First-principles data

optB88-vdW//r2SCAN+rVV10 predicts that the reaction F* + H2 → H* + HF on TiN(111), with a full layer of F in the places of the next N (0.93 nm² cell) (remark: not checked against measurements) has a reaction energy (from the separated reactants to the separated products) of 1.61 eV.